First-principles data

crystal & system & functional & remark & defect concentration for a 10% reduction in lattice thermal conductivity at 300 K [cm^-3] & defect concentration for a 50% reduction in lattice thermal conductivity at 300 K [cm^-3] \\
\hline
3C-silicon carbide & W$_\text{C}$ center, charge +2, W relaxed off the site, no free-carrier scattering & r²SCAN + T-matrix and Boltzmann transport & this method missed its lab check on dopants that give free carriers; the defect's scattering is probably a little low; may not be converged in the phonon mesh & 1.1e+18 & 2.3e+19 \\